First-principles data

## interstitial C at the asymmetric 52.2° grain boundary (3 -4 0)/(2 -11 10) (Σ75) in bcc W, site ranked 1 of 135 from the most stable by a learned potential, 0.66 solute atoms per nm²
r²SCAN results
minimum C–W separation: 2.15 angstrom
Bader charge on the carbon solute: -1.56 e
Voronoi volume of the C solute: 11.6 Å3